DFT results

a 6-atom Ru cluster on θ-TaN(0001), with a full layer of NH in the places of the next N / PBEsol (remark: an idealized termination; the same calculation in r2SCAN+rVV10 missed its lab check; reactions weren't searched for, so a lower one may exist) / energy of the surface-bond-breaking configuration relative to the lowest-energy intact configuration -1.71 eV
AlN(0001) with 3/4 ML of F (1 ML = one per top-layer Al atom), surface Al atom (bonded to F and 3 N; 1.7 Å below the surface's top heavy atom; one of 3 alike) / HSE06 ΔSCF on r2SCAN+rVV10 geometries (remark: its lab check passed, but had no case like this; the slab has an unscreened polarization field; the slab's own field lowers the top's lines by roughly 0.55 eV against the substrate's) / Al 2p3/2 CLS relative to the substrate component 0.04 eV
a-InGaZnO4, Zn atom (bonded to 4 O; to 3 O without the defect; 2.71 Å from the defect) at interstitial H (charge -1; as a hydroxyl; nearest metals Zn at 2.6 Å, Zn at 2.7 Å, In at 2.7 Å, Ga at 3.1 Å and Ga at 3.3 Å) / LAK on r2SCAN geometries (remark: such values missed their lab check; a learned potential made the glass; metals trap two of the electrons, and in HSE06 such forms are almost never as stable as charge +1; includes a lasting rearrangement of the glass) / C_Q (e²qQ/h) of ⁶⁷Zn 36.3 MHz
non-crystalline HfO2 with 6.7 surface OH per nm², reaction O-HfCl3* + H2O → O-HfCl2(OH)* + HCl (co-reactant's ligand exchange; following O-H* + HfCl4 → O-HfCl3* + HCl; the grafted Hf is bonded to one O and one OH of the surface), 1.19 nm² surface cell / transition-state theory on RPBE//r2SCAN+rVV10 (remark: r2SCAN+rVV10 missed its lab check on barriers; one patch of a glass that a learned potential made; the barrier may be largely the molecule's release from another site; the products lie above the transition state) / log10 of the rate constant in s⁻¹ from the adsorbed state at 300 °C 7.5 / log10 of the rate constant in s⁻¹ from the adsorbed state at 400 °C 8.2
an isolated pair of neutral Nb and Pt atoms, lowest electronic state found, classical scattering by the repulsive part of the potential, by centre-of-mass energy / scalar-relativistic LDA (remark: not checked against measurements) / momentum-transport cross section for collisions at 100 eV 4.87 Å² / momentum-transport cross section for collisions at 300 eV 3.31 Å² / momentum-transport cross section for collisions at 1000 eV 1.97 Å² / momentum-transport cross section for collisions at 3000 eV 1.10 Å²
gas-phase reaction Ti(OiPr)4 + NH3 → Ti(NH2)(OiPr)3 + iPrOH / transition-state theory on r2SCAN-D4//PBE0-D3(BJ) (remark: not checked against measurements; the saddle lies below the separated products; the barrier from the reactants' complex may be much higher) / log10 of the pseudo-first-order rate constant in s⁻¹ at 100 Pa of co-reactant and 200 °C -3.4 / log10 of the pseudo-first-order rate constant in s⁻¹ at 100 Pa of co-reactant and 300 °C -2.3 / log10 of the pseudo-first-order rate constant in s⁻¹ at 100 Pa of co-reactant and 400 °C -1.6
reaction Si(CH3)3(N(C(CH3)(NCH3))(CH3))* → Si(CH3)2(N(C(CH3)(NCH3))(CH3))* + CH3* on Ir(111) / RPBE//rev-vdW-DF2 (remark: not checked against measurements) / ΔE_rxn (species adsorbed separately) -1.27 eV
MoOCl4 on dried a-SiO2, free OH density 1.4 × 10¹⁴ cm⁻², with strained, exposed Si, not dissociated, surface concentration 0.69E14 cm-2 / CCSD(T)-corrected RPA+rSE//r2SCAN+rVV10 (remark: not checked against measurements; one small patch, and a learned potential made the glass; the surface is metastable, as it has a lower form; at best metastable, as a reacted form is lower in r2SCAN+rVV10) / E_ads (negative for stable adsorption) -0.82 eV
diamond cubic Si (Fd-3m), vacancy of Si next to interstitial Li, net spin 2 μB at charge -1 and 1 μB at charge -2 / HSE06 (remark: the spin is unsure; such values missed their lab check) / relaxation energy in charge state -1, from the equilibrium geometry of charge state -2 0.17 eV / HR factor, q = -1, starting at the q = -2 geometry 7.7 / effective harmonic phonon energy of the q = -1 potential energy curve in the -1/-2 configuration coordinate diagram 22 meV / relaxation energy in charge state -2, from the equilibrium geometry of charge state -1 0.17 eV / HR factor, q = -2, starting at the q = -1 geometry 7.4 / effective harmonic phonon energy of the q = -2 potential energy curve in the -1/-2 configuration coordinate diagram 23 meV
gas-phase dissociative electron attachment e⁻ + SiMeEt → SiEt + CH3⁻ / B2GP-PLYP-D3(BJ)//ωB97X-D3(BJ) (remark: not checked against measurements) / thermochemical reaction threshold ΔE(0 K) 3.12 eV
3C-SiC (F-43m, No. 216), Pt_C, charge state +1, 1 unpaired electron / r2SCAN / Pt self-force constant along the softest principal axis 21.6 eV/Å² / intermediate principal value of the onsite force-constant tensor Φii of the platinum atom 21.6 eV/Å² / maximum principal value of the onsite force-constant tensor Φii of the platinum atom 25.4 eV/Å²
polar orthorhombic (Pca21) Hf0.5Zr0.5O2 with Te on 6.25% of the cation sites, stress-free, one quasi-random Hf15Zr15Te2O64 cell, single domain, axis 1 the long one and 3 along the polarization as counted from fluorite / PBEsol (remark: not checked against measurements) / stiffness tensor element c44 85 GPa / stiffness tensor element c55 88 GPa / stiffness tensor element c66 119 GPa
bare (100) face of TiN, surface Ti atom (bonded to 5 N, and to F of the adsorbate; 0.1 Å below the adsorbate-free surface's top heavy atom; one of 4 alike) beside intact adsorbed HfF4, at a coverage of 0.86/nm² / r2SCAN ΔSCF on r2SCAN+rVV10 geometries (remark: its lab check passed, but had no case like this) / Ti 2p3/2 CLS relative to the substrate component 0.07 eV / initial-state contribution to the Ti 2p3/2 core-level shift relative to the substrate peak 0.16 eV / Ti 2p3/2 core-level shift from the substrate line (final-state part only) -0.09 eV
Cu2O(100) slab with 5.6 bridge-bonded OH per nm² (native Cu oxide model), reaction Ru(dmpd)2 → C14H21Ru* + H* (by C-H scission; Ru(dmpd)2 = bis(2,4-dimethylpentadienyl)ruthenium), supercell area 1.43 nm², p_gas = 10 Pa / transition-state theory on rev-vdW-DF2//r2SCAN+rVV10 (remark: this method missed its lab check on sticking probabilities; with estimated vibrations) / log10 of the forward rate constant from the adsorbed state (s⁻¹) at 250 °C 0.3
cleavage of a bond to H in SiH2OCH(CH2N(CH3)2)(CH3)* forming SiHOCH(CH2N(CH3)2)(CH3)* and H* on NiSi(111) terminated by a mixed Ni/Si layer / r2SCAN+rVV10//rev-vdW-DF2 (remark: the same calculation in rev-vdW-DF2 missed its lab check; the barrier may be too low, as DFT didn't follow the whole path) / activation energy (Ea) relative to the adsorbed reactant state 0.22 eV
Si dangling bond (backed by two N and one O) near the interface of SiO2 on Si3N4, d_int = 0.7 Å (in a-Si3N4, from interface #2) / HISS (remark: one site in one model; its depth differs with its charge; the same calculation in HSE06 missed its lab check) / effective U for charge state 0 0.63 eV